P for Si in plane 1 (site 3, with 2 Pt and 2 Si as neighbours) at a contact of amorphous Pt0.50Si0.50 on Si, sample 2; r2SCAN meta-GGA; ΔV (doped − undoped) 0.257 Å^3; residual energy after dopant removal 0.00024 eV; unsigned residual change in volume following dopant removal 0.070 Å^3
sulfur impurity occupying silicon site 5 in plane 3, surrounded by 4 Si, at an amorphous Ti₀.₅₀Si₀.₅₀ contact on silicon (wide sample 7); r2SCAN meta-GGA; ΔV (doped − undoped) 4.53 Å^3; residual energy after dopant removal 0.0029 eV; unsigned residual change in volume following dopant removal 0.079 Å^3
P substituting for Ge in the film of an amorphous Ti₀.₅₀(Si,Ge)0.50 contact on Si₀.₅Ge₀.₅ (site 3, 5 Ti and 2 Ge neighbors, sample 3); r2SCAN meta-GGA; ΔV (doped − undoped) 4.34 Å^3; residual energy after dopant removal -0.00049 eV; unsigned residual change in volume following dopant removal 2.2 Å^3
selenium impurity occupying silicon site 5 in plane 3, surrounded by 4 Si, at an amorphous Ti₀.₅₀Si₀.₅₀ contact on silicon (wide sample 7); r2SCAN meta-GGA; ΔV (doped − undoped) 6.15 Å^3; residual energy after dopant removal 0.00075 eV; unsigned residual change in volume following dopant removal 0.14 Å^3
Sb for Si in plane 2 (site 1, with 4 Si as neighbours) at a contact of amorphous Ti0.50Si0.50 on Si, sample 15; r2SCAN meta-GGA; ΔV (doped − undoped) 8.19 Å^3; residual energy after dopant removal 0.00011 eV; unsigned residual change in volume following dopant removal 0.025 Å^3
interstitial As in the amorphous film of an a-Hf₀.₅₀Si₀.₅₀/Si contact (site 3, 1 Hf and 5 Si neighbors, sample 4); r2SCAN meta-GGA; ΔV (doped − undoped) 8.78 Å^3; residual energy after dopant removal 0.14 eV; unsigned residual change in volume following dopant removal 8.3 Å^3
C-for-Si substitution in layer 1 of a-Ti₀.₅₀Si₀.₅₀/Si interface sample 13 (site 4, NN: 3 Ti + 3 Si); r2SCAN meta-GGA; ΔV (doped − undoped) -24.4 Å^3; residual energy after dopant removal -0.0096 eV; unsigned residual change in volume following dopant removal 11 Å^3
a-Ti₀.₃₃Si₀.₆₇/Si interface model 2 with As_Si in plane 3 (site 1, 4 Si in the first shell); r2SCAN meta-GGA; ΔV (doped − undoped) 3.25 Å^3; residual energy after dopant removal 0.0013 eV; unsigned residual change in volume following dopant removal 0.70 Å^3
C for Ge in plane 2 (site 3, with 2 Ge and 2 Si as neighbours) at a contact of amorphous Ti0.62(Si,Ge)0.38 on Si0.5Ge0.5, sample 1; r2SCAN meta-GGA; ΔV (doped − undoped) -18.9 Å^3; residual energy after dopant removal 0.49 eV; unsigned residual change in volume following dopant removal 1.6 Å^3